Relaxed structures from a DFT study of interstitial C near the interface of nitrided SiO2 on 4H-SiC(11-20)

They can include metastable forms and reference structures, such as a clean host or a free molecule. Learned potentials proposed many of the starting structures, and made any amorphous part.

A periodic cell (C69H4N12O60Si107, charge +2), relaxed in r2SCAN:
252
Lattice="10.6618 0 0 0 10.0772 0 0.2082 1.0451 27.3764" pbc="T T T"
Si 2.636 0.164 0.549
C 2.732 2.123 0.517
Si 0.957 2.882 0.601
Si 9.966 5.39 0.645
Si 8.027 0.397 0.695
Si 6.28 2.845 0.741
Si 4.602 5.288 0.661
Si 0.938 7.847 0.741
Si 6.207 7.82 0.676
C 6.309 9.69 0.68
N 0.887 4.644 0.847
N 1.01 9.607 0.837
N 7.86 2.149 0.896
N 6.22 4.603 0.859
N 4.633 7.026 0.891
N 10.018 7.138 0.89
Si 0.075 0.246 2.142
C 0.052 2.136 2.115
Si 3.587 2.718 2.132
Si 8.923 2.774 2.148
C 3.579 4.63 2.113
C 8.957 4.665 2.098
Si 7.208 5.289 2.126
C 7.209 7.171 2.131
C 3.625 9.647 2.099
C 8.966 9.704 2.143
Si 5.384 0.255 2.172
C 5.354 2.144 2.222
Si 1.819 5.29 2.178
C 1.871 7.162 2.215
Si 3.641 7.753 2.17
Si 8.984 7.806 2.156
Si 4.639 5.306 3.477
Si 2.708 0.167 3.662
Si 8.084 0.246 3.718
C 2.676 2.065 3.657
C 8.081 2.149 3.735
Si 0.908 2.745 3.712
Si 6.3 2.744 3.726
C 6.349 4.651 3.711
Si 9.797 5.289 3.707
C 9.818 7.188 3.743
Si 0.931 7.819 3.724
Si 6.315 7.798 3.714
C 0.923 9.694 3.726
C 6.295 9.681 3.708
C 0.941 4.655 3.755
C 4.516 7.154 3.75
C 3.857 4.265 4.831
Si 3.629 2.428 5.205
Si 0.056 0.248 5.28
C 0.048 2.144 5.27
C 5.438 2.087 5.274
Si 8.931 2.768 5.287
C 8.925 4.662 5.276
Si 7.155 5.304 5.286
Si 1.552 5.404 5.34
C 1.797 7.238 5.292
C 7.165 7.191 5.277
Si 3.616 7.793 5.291
Si 8.945 7.813 5.287
C 3.617 9.687 5.252
C 8.943 9.699 5.277
Si 5.432 10.268 5.267
C 3.347 4.995 5.73
Si 8.063 0.26 6.83
C 2.723 2.147 6.802
C 8.046 2.157 6.831
Si 0.923 2.759 6.819
Si 6.266 2.761 6.841
C 6.249 4.667 6.831
C 9.817 7.19 6.834
Si 6.306 7.83 6.834
C 0.935 9.712 6.836
C 6.286 9.7 6.825
Si 2.712 10.307 6.835
C 0.878 4.656 6.877
Si 9.766 5.298 6.855
C 4.51 7.245 6.868
Si 0.921 7.838 6.86
Si 4.573 5.413 7.096
C 5.377 2.152 8.363
C 10.713 2.153 8.366
Si 3.607 2.763 8.388
Si 8.928 2.768 8.39
C 3.581 4.66 8.445
C 8.915 4.658 8.386
Si 1.798 5.308 8.415
Si 7.16 5.298 8.403
C 1.827 7.198 8.368
C 7.163 7.188 8.365
Si 3.594 7.843 8.418
Si 8.938 7.819 8.385
C 3.602 9.718 8.376
C 8.938 9.707 8.37
Si 5.388 10.335 8.371
Si 10.712 10.338 8.398
C 2.703 2.156 9.921
C 8.037 2.152 9.923
Si 0.922 2.772 9.93
Si 6.26 2.777 9.919
C 0.92 4.662 9.927
C 6.258 4.669 9.922
Si 9.806 5.294 9.939
C 4.498 7.198 9.929
C 9.828 7.189 9.907
Si 0.941 7.816 9.927
Si 6.279 7.821 9.917
C 0.938 9.704 9.937
C 6.271 9.706 9.893
Si 2.711 10.339 9.942
Si 8.05 10.335 9.925
Si 4.49 5.302 9.986
C 5.372 2.165 11.437
C 1.839 7.192 11.435
C 7.168 7.2 11.435
Si 5.39 10.341 11.441
C 10.696 2.147 11.456
Si 3.583 2.779 11.489
Si 8.911 2.762 11.492
C 3.601 4.671 11.48
C 8.912 4.657 11.469
Si 1.816 5.287 11.473
Si 7.142 5.305 11.476
Si 3.618 7.821 11.488
Si 8.955 7.819 11.457
C 3.602 9.716 11.473
C 8.931 9.709 11.457
Si 10.708 10.327 11.505
Si 0.881 2.739 13.04
Si 6.243 2.789 13.007
C 0.918 4.642 13.003
C 6.255 4.679 13.039
Si 4.472 5.31 13.046
Si 9.832 5.301 12.994
C 4.542 7.191 13.036
C 9.877 7.188 12.978
Si 0.982 7.807 13.004
Si 6.308 7.816 13.005
C 6.283 9.71 12.968
Si 8.059 10.316 13.038
Si 2.695 10.355 13.036
C 8.011 2.143 13.057
C 2.657 2.162 13.058
C 0.941 9.694 13.092
N 10.563 2.018 14.339
N 5.213 2.158 14.269
N 3.478 4.641 14.341
N 2.005 7.122 14.256
N 7.313 7.154 14.292
Si 1.87 5.389 14.448
N 9.001 9.595 14.362
Si 5.34 10.472 14.401
Si 3.635 2.888 14.504
Si 7.231 5.395 14.5
Si 3.579 7.84 14.511
Si 8.924 7.835 14.469
C 3.641 9.704 14.505
Si 8.981 2.782 14.568
C 8.986 4.684 14.569
Si 10.59 10.343 14.59
H 3.133 10.06 15.413
O 6.354 10.132 15.594
H 8.394 2.278 15.826
O 6.442 4.936 15.826
O 0.904 5.17 15.754
O 9.633 7.124 15.768
O 4.186 7.316 15.914
O 3.139 2.522 16.019
Si 9.965 5.513 15.952
O 0.444 9.886 16.082
O 4.145 4.681 17.144
Si 6.393 10.019 17.182
Si 5.727 5.05 17.26
Si 3.328 3.32 17.446
O 9.515 5.052 17.429
Si 4.632 7.597 17.446
O 5.126 9.124 17.618
O 7.77 9.327 17.594
Si 0.524 9.972 17.724
O 6.408 1.413 17.792
O 5.833 6.568 17.786
O 0.354 1.45 18.093
O 1.885 3.574 18.091
O 6.404 3.998 18.269
O 1.955 9.458 18.274
O 4.217 2.503 18.534
O 3.403 7.339 18.457
O 10.079 9.133 18.571
Si 5.827 2.564 18.739
Si 0.92 2.646 19.005
Si 9.86 5.013 19.012
Si 8.526 9.27 19.017
O 0.421 6.04 19.32
Si 2.736 8.515 19.342
O 10.309 3.527 19.46
O 7.887 8.012 19.802
O 8.606 5.477 19.933
O 8.266 10.579 19.947
O 3.95 9.305 20.057
O 1.794 2.094 20.243
O 6.309 2.325 20.245
O 1.775 7.918 20.502
Si 0.658 6.788 20.742
Si 8.43 6.859 20.78
Si 7.21 1.191 20.971
O 9.898 7.393 21.247
Si 4.563 9.768 21.471
O 6.147 10.136 21.468
Si 2.334 1.795 21.716
O 3.735 1.019 21.849
O 1.051 5.707 21.894
O 7.464 6.627 22.048
O 8.067 1.938 22.134
O 1.162 0.932 22.448
O 4.299 8.569 22.53
O 2.604 3.145 22.58
O 9.702 4.097 22.649
O 7.016 4.203 22.943
Si 8.341 3.263 23.03
Si 0.2 5.143 23.151
Si 6.843 5.778 23.288
O 5.307 6.285 23.566
Si 4.947 7.864 23.819
O 10.194 6.351 23.971
O 6.397 8.524 24.043
Si 1.014 10.816 24.039
Si 2.305 3.361 24.148
O 1.224 4.54 24.247
O 10.13 10.682 24.429
O 1.9 9.561 24.513
O 8.598 2.779 24.571
O 7.688 5.972 24.675
O 1.636 2.035 24.796
O 3.618 3.682 25.034
O 7.56 10.514 25.045
Si 9.101 6.646 25.089
O 4.025 8.205 25.133
O 8.897 8.248 25.053
Si 8.903 1.32 25.174
Si 7.44 8.92 25.174
Si 2.859 9.154 25.733
Si 4.059 3.967 26.544
O 9.543 6.114 26.569
O 6.908 8.374 26.607
O 3.402 10.476 26.592
O 9.195 1.315 26.771
O 5.607 3.455 26.805
H 0.404 3.624 26.756
O 4.133 5.604 26.753
O 1.914 8.357 26.795
H 5.982 11.079 27.162

A periodic cell (C69H4N12O60Si107, charge +1, net moment 1 μB), relaxed in r2SCAN:
252
Lattice="10.6618 0 0 0 10.0772 0 0.2082 1.0451 27.3764" pbc="T T T"
C 2.733 2.15 0.544
Si 2.64 0.188 0.564
Si 0.958 2.897 0.614
Si 8.022 0.414 0.704
Si 9.96 5.396 0.661
Si 6.208 7.831 0.688
Si 0.94 7.857 0.74
C 6.309 9.703 0.683
Si 6.277 2.868 0.763
N 0.887 4.658 0.844
Si 4.601 5.302 0.765
N 1.011 9.62 0.831
N 7.859 2.163 0.898
N 6.222 4.619 0.889
N 4.636 7.054 0.9
N 10.016 7.148 0.879
Si 0.075 0.255 2.142
C 0.048 2.142 2.116
C 8.946 4.678 2.114
C 7.206 7.181 2.137
C 3.623 9.681 2.103
C 8.966 9.71 2.14
Si 5.383 0.278 2.176
C 5.356 2.16 2.233
Si 3.594 2.772 2.176
Si 8.919 2.788 2.158
C 3.6 4.668 2.217
Si 1.833 5.287 2.187
Si 7.176 5.295 2.183
C 1.885 7.17 2.197
Si 3.652 7.775 2.176
Si 8.981 7.809 2.15
Si 2.705 0.281 3.649
Si 8.081 0.253 3.716
C 2.695 2.157 3.695
C 8.075 2.156 3.74
Si 0.922 2.771 3.701
Si 6.281 2.771 3.749
C 0.955 4.658 3.74
Si 9.841 5.284 3.708
C 9.847 7.185 3.71
Si 0.942 7.808 3.702
Si 6.315 7.809 3.716
C 0.941 9.703 3.715
C 6.296 9.694 3.711
C 6.294 4.672 3.753
Si 4.505 5.29 3.769
C 4.514 7.206 3.779
Si 3.468 7.962 5.117
Si 5.402 0.238 5.242
C 7.263 7.159 5.216
Si 9.008 7.8 5.246
C 3.585 9.794 5.207
Si 0.072 0.248 5.266
C 0.07 2.138 5.264
C 5.397 2.122 5.28
Si 3.605 2.734 5.257
Si 8.959 2.751 5.278
C 3.627 4.629 5.299
C 8.97 4.641 5.264
Si 1.84 5.273 5.283
Si 7.201 5.252 5.275
C 1.788 7.178 5.26
C 8.962 9.683 5.26
Si 2.705 0.27 6.809
C 2.718 2.145 6.818
C 8.088 2.094 6.824
Si 6.32 2.683 6.819
Si 0.944 2.763 6.815
C 6.374 4.532 6.822
C 0.952 4.654 6.823
Si 9.839 5.274 6.815
C 4.988 6.795 6.845
C 9.833 7.171 6.816
C 3.944 7.585 6.841
Si 0.926 7.802 6.825
Si 6.53 7.793 6.774
C 0.947 9.687 6.824
C 6.276 9.651 6.799
Si 8.085 10.298 6.812
Si 4.596 5.019 6.855
C 0.065 2.131 8.363
C 5.386 2.112 8.35
Si 3.598 2.728 8.383
Si 8.95 2.742 8.373
C 3.604 4.619 8.376
C 8.962 4.632 8.363
Si 7.191 5.244 8.367
Si 1.82 5.266 8.373
C 1.728 7.163 8.407
C 7.22 7.151 8.367
Si 8.982 7.79 8.379
C 8.951 9.673 8.365
C 3.575 9.754 8.394
Si 5.387 10.298 8.36
Si 10.724 10.317 8.381
Si 3.403 7.907 8.551
C 2.702 2.148 9.937
C 8.043 2.13 9.911
Si 0.923 2.756 9.922
Si 6.264 2.753 9.895
C 0.938 4.639 9.911
C 6.269 4.65 9.896
Si 4.492 5.279 9.901
Si 9.822 5.263 9.919
C 4.478 7.187 9.896
C 9.812 7.159 9.926
Si 6.275 7.797 9.881
C 0.932 9.686 9.942
C 6.274 9.678 9.883
Si 8.054 10.312 9.908
Si 0.898 7.794 9.953
Si 2.697 10.35 9.959
C 5.377 2.146 11.425
C 3.617 4.664 11.443
Si 1.827 5.266 11.449
Si 7.141 5.281 11.448
C 1.837 7.175 11.438
C 7.149 7.177 11.419
Si 5.392 10.321 11.426
C 10.695 2.129 11.454
Si 8.911 2.742 11.477
Si 3.59 2.772 11.478
C 8.915 4.636 11.455
Si 3.617 7.802 11.483
Si 8.935 7.796 11.451
C 3.602 9.698 11.474
C 8.926 9.688 11.453
Si 10.702 10.311 11.499
C 8.011 2.124 13.05
Si 0.882 2.723 13.029
Si 6.244 2.77 12.991
C 0.923 4.626 12.988
C 6.257 4.659 13.022
Si 4.474 5.291 13.014
Si 9.834 5.281 12.975
C 4.54 7.174 13.03
C 9.872 7.17 12.971
Si 0.98 7.79 13
Si 6.304 7.797 12.989
C 6.282 9.691 12.96
Si 2.695 10.341 13.031
Si 8.058 10.298 13.028
C 2.659 2.148 13.052
C 0.94 9.678 13.092
N 10.564 2.005 14.335
N 5.216 2.141 14.261
N 3.483 4.627 14.32
N 2.002 7.107 14.257
N 7.311 7.137 14.28
Si 1.872 5.371 14.43
N 9 9.579 14.358
Si 5.34 10.456 14.388
Si 3.637 2.875 14.488
Si 7.231 5.377 14.478
Si 3.578 7.823 14.503
Si 8.922 7.817 14.457
C 3.641 9.688 14.501
Si 8.981 2.766 14.554
C 8.987 4.667 14.555
Si 10.588 10.33 14.584
H 3.136 10.043 15.41
O 6.352 10.115 15.586
O 0.905 5.151 15.739
H 8.396 2.266 15.816
O 6.445 4.922 15.81
O 9.631 7.107 15.76
Si 9.966 5.496 15.935
O 4.184 7.311 15.914
O 3.141 2.518 16.009
O 0.438 9.889 16.087
O 4.149 4.679 17.134
Si 5.732 5.043 17.241
Si 6.397 10.012 17.173
Si 3.33 3.319 17.431
O 9.52 5.042 17.418
Si 4.639 7.589 17.442
O 5.136 9.115 17.622
O 7.778 9.331 17.589
Si 0.531 9.968 17.726
O 6.407 1.41 17.777
O 5.843 6.56 17.772
O 0.381 1.442 18.119
O 1.889 3.577 18.083
O 6.406 3.992 18.256
O 1.96 9.437 18.264
O 4.217 2.5 18.521
O 3.421 7.33 18.467
O 10.082 9.134 18.575
Si 5.827 2.559 18.725
Si 0.935 2.656 19.014
Si 9.862 5.013 19
Si 8.527 9.272 19.015
O 0.421 6.042 19.309
Si 2.743 8.507 19.343
O 10.314 3.53 19.453
O 7.884 8.013 19.794
O 8.606 5.481 19.918
O 8.268 10.582 19.944
O 3.946 9.31 20.059
O 6.307 2.321 20.232
O 1.817 2.143 20.263
O 1.778 7.911 20.498
Si 0.655 6.785 20.735
Si 8.427 6.859 20.774
Si 7.21 1.195 20.967
O 9.896 7.397 21.233
Si 4.564 9.773 21.473
O 6.149 10.136 21.459
Si 2.357 1.83 21.737
O 3.749 1.034 21.841
O 1.041 5.705 21.886
O 7.46 6.626 22.038
O 8.061 1.95 22.125
O 1.177 0.975 22.46
O 4.304 8.577 22.532
O 2.652 3.168 22.608
O 9.689 4.108 22.631
O 7.008 4.212 22.938
Si 8.334 3.273 23.028
Si 0.187 5.148 23.148
Si 6.841 5.787 23.291
O 5.306 6.299 23.561
Si 4.95 7.878 23.83
O 10.184 6.358 23.962
O 6.403 8.532 24.043
Si 1.035 10.844 24.054
Si 2.324 3.392 24.174
O 1.208 4.54 24.237
O 10.15 10.714 24.437
O 1.925 9.586 24.503
O 8.6 2.791 24.563
O 7.691 5.979 24.67
O 1.668 2.056 24.81
O 8.898 8.256 25.041
O 7.573 10.525 25.013
O 3.611 3.758 25.069
Si 9.102 6.655 25.099
O 4.028 8.224 25.133
Si 8.909 1.335 25.179
Si 7.444 8.934 25.178
Si 2.865 9.176 25.744
Si 4.054 4.011 26.593
O 9.544 6.122 26.57
O 6.916 8.402 26.609
O 3.404 10.498 26.596
O 9.185 1.327 26.771
O 5.604 3.489 26.817
H 0.417 3.632 26.761
O 4.121 5.637 26.839
O 1.902 8.377 26.778
H 5.98 11.092 27.167

A periodic cell (C69H4N12O60Si107, net moment 2 μB), relaxed in r2SCAN:
252
Lattice="10.6618 0 0 0 10.0772 0 0.2082 1.0451 27.3764" pbc="T T T"
C 2.696 2.107 0.525
Si 2.602 0.153 0.562
Si 0.917 2.86 0.604
Si 7.99 0.384 0.711
Si 4.561 5.261 0.721
Si 9.912 5.369 0.657
Si 0.885 7.826 0.725
Si 6.169 7.795 0.68
C 6.277 9.67 0.683
Si 6.245 2.833 0.768
N 0.838 4.622 0.814
N 4.587 7.016 0.801
N 0.971 9.589 0.82
N 7.829 2.133 0.896
N 6.185 4.586 0.875
N 9.961 7.122 0.87
Si 0.047 0.224 2.144
C 10.676 2.11 2.107
C 8.901 4.652 2.102
C 7.16 7.155 2.136
Si 3.611 7.728 2.099
C 3.595 9.633 2.084
C 8.934 9.686 2.141
Si 5.354 0.243 2.184
C 5.326 2.129 2.234
Si 3.556 2.716 2.166
Si 8.888 2.763 2.159
C 3.551 4.614 2.162
Si 1.786 5.251 2.16
Si 7.133 5.268 2.179
C 1.832 7.134 2.162
Si 8.929 7.785 2.151
C 4.481 7.146 3.628
Si 2.697 0.18 3.672
Si 8.058 0.239 3.727
C 2.665 2.059 3.679
C 8.052 2.144 3.745
Si 0.899 2.73 3.692
C 0.9 4.622 3.707
C 6.263 4.654 3.749
Si 4.459 5.233 3.709
Si 9.789 5.271 3.7
C 9.771 7.172 3.713
Si 0.883 7.777 3.688
Si 6.261 7.784 3.723
C 0.913 9.666 3.712
C 6.271 9.673 3.717
Si 6.255 2.752 3.757
Si 3.485 7.765 5.056
Si 3.571 2.666 5.222
C 3.54 4.503 5.18
Si 1.799 5.239 5.239
C 1.741 7.147 5.2
Si 0.066 0.235 5.27
Si 5.404 0.212 5.272
C 0.052 2.133 5.266
C 5.376 2.107 5.285
Si 8.941 2.774 5.279
C 8.926 4.663 5.265
Si 7.137 5.29 5.292
C 7.15 7.193 5.301
Si 8.947 7.801 5.278
C 3.61 9.641 5.254
C 8.95 9.692 5.272
C 4.219 6.792 6.352
Si 4.435 5.063 6.716
Si 8.106 0.292 6.823
C 2.725 2.114 6.816
C 8.08 2.169 6.831
Si 6.286 2.75 6.824
Si 0.953 2.76 6.812
C 6.269 4.638 6.824
C 0.95 4.655 6.815
Si 9.835 5.29 6.812
C 9.855 7.185 6.824
Si 0.975 7.799 6.803
C 0.956 9.685 6.822
C 6.343 9.771 6.827
Si 2.729 10.298 6.827
Si 6.488 7.918 6.917
C 4.814 7.501 7.352
Si 1.859 5.301 8.349
C 0.077 2.154 8.366
C 5.399 2.161 8.37
Si 3.613 2.755 8.378
Si 8.961 2.785 8.374
C 3.619 4.642 8.359
C 8.954 4.669 8.362
Si 7.173 5.305 8.362
C 1.89 7.206 8.362
C 7.29 7.197 8.428
Si 9.029 7.82 8.394
C 8.98 9.713 8.37
C 3.607 9.779 8.425
Si 0.089 10.338 8.382
Si 5.412 10.355 8.373
Si 3.621 7.925 8.601
C 2.724 2.179 9.945
C 8.064 2.163 9.918
Si 0.95 2.79 9.915
Si 6.286 2.795 9.902
C 0.962 4.677 9.898
C 6.292 4.687 9.908
Si 4.516 5.311 9.904
Si 9.848 5.302 9.906
C 9.898 7.197 9.925
Si 0.997 7.822 9.92
Si 6.328 7.824 9.933
C 0.971 9.713 9.943
C 6.302 9.712 9.9
Si 8.083 10.345 9.911
C 4.543 7.207 10.047
Si 2.73 10.38 9.962
C 5.403 2.18 11.437
Si 1.857 5.297 11.441
C 1.883 7.205 11.449
Si 5.421 10.354 11.436
C 10.724 2.16 11.454
Si 3.614 2.803 11.479
Si 8.94 2.776 11.473
C 3.643 4.689 11.452
C 8.947 4.67 11.456
Si 7.174 5.317 11.453
C 7.213 7.212 11.459
Si 3.659 7.831 11.548
Si 8.999 7.828 11.452
C 3.632 9.732 11.497
C 8.963 9.72 11.458
Si 10.738 10.339 11.493
Si 0.911 2.752 13.026
Si 6.272 2.801 12.995
C 0.953 4.656 12.989
C 6.289 4.691 13.033
Si 4.504 5.322 13.023
Si 9.866 5.312 12.972
C 9.914 7.199 12.984
Si 1.018 7.818 13.001
Si 6.347 7.827 13.016
C 6.315 9.722 12.975
Si 8.091 10.327 13.027
Si 2.726 10.371 13.04
C 2.686 2.177 13.061
C 8.041 2.155 13.053
C 4.582 7.203 13.093
C 0.972 9.707 13.096
N 10.595 2.033 14.34
N 5.246 2.171 14.274
N 3.513 4.653 14.332
N 2.033 7.136 14.27
N 7.35 7.167 14.312
Si 1.903 5.398 14.428
N 9.029 9.607 14.366
Si 5.366 10.486 14.394
Si 3.664 2.902 14.487
Si 7.265 5.407 14.486
Si 8.962 7.844 14.465
Si 3.605 7.853 14.537
C 3.666 9.721 14.52
Si 9.011 2.793 14.551
C 9.02 4.695 14.559
Si 10.618 10.357 14.577
H 3.166 10.087 15.427
O 6.361 10.133 15.605
O 0.941 5.172 15.745
H 8.428 2.298 15.817
O 6.482 4.951 15.826
O 9.672 7.134 15.773
Si 10.002 5.52 15.932
O 3.166 2.544 16.014
O 4.176 7.352 15.971
O 0.461 9.906 16.087
O 4.178 4.703 17.148
Si 5.762 5.067 17.25
Si 6.42 10.032 17.186
Si 3.358 3.34 17.43
O 9.558 5.06 17.42
Si 4.663 7.614 17.484
O 7.806 9.35 17.59
O 5.171 9.137 17.673
Si 0.547 9.979 17.719
O 6.445 1.43 17.793
O 5.868 6.58 17.795
O 0.406 1.456 18.114
O 1.921 3.594 18.094
O 6.43 4.014 18.269
O 1.969 9.43 18.26
O 4.244 2.516 18.52
O 3.462 7.347 18.53
O 10.101 9.156 18.587
Si 5.851 2.579 18.731
Si 0.964 2.664 19.011
Si 9.892 5.026 19
Si 8.545 9.283 19.018
O 0.445 6.058 19.325
Si 2.748 8.53 19.364
O 10.347 3.542 19.458
O 7.901 8.017 19.785
O 8.632 5.485 19.918
O 8.27 10.582 19.957
O 3.923 9.376 20.074
O 6.319 2.337 20.242
O 1.841 2.127 20.253
O 1.782 7.933 20.521
Si 0.664 6.801 20.753
Si 8.436 6.863 20.77
Si 7.214 1.203 20.976
O 9.899 7.407 21.242
Si 4.557 9.796 21.494
O 6.144 10.155 21.472
Si 2.342 1.826 21.743
O 3.743 1.047 21.9
O 1.043 5.717 21.903
O 7.453 6.63 22.021
O 8.073 1.951 22.13
O 1.15 0.968 22.442
O 4.298 8.57 22.515
O 2.604 3.177 22.599
O 9.701 4.101 22.648
O 7.012 4.213 22.915
Si 8.336 3.274 23.036
Si 0.19 5.152 23.164
Si 6.829 5.787 23.271
O 5.289 6.288 23.529
Si 4.92 7.862 23.823
O 10.17 6.359 23.963
Si 0.998 10.835 24.038
O 6.365 8.52 24.056
Si 2.302 3.382 24.175
O 1.216 4.558 24.256
O 10.112 10.711 24.416
O 1.892 9.579 24.477
O 8.577 2.79 24.572
O 7.671 5.978 24.649
O 1.618 2.052 24.791
O 8.877 8.255 25.008
O 7.541 10.519 24.992
O 3.611 3.693 25.052
Si 9.078 6.655 25.093
O 3.97 8.191 25.105
Si 8.877 1.326 25.18
Si 7.423 8.929 25.177
Si 2.816 9.15 25.731
Si 4.03 3.957 26.585
O 9.499 6.108 26.557
O 6.935 8.385 26.611
O 3.359 10.465 26.581
O 1.829 8.355 26.741
O 9.149 1.296 26.767
O 5.58 3.441 26.817
H 0.378 3.583 26.751
O 4.098 5.587 26.787
H 5.945 11.07 27.173
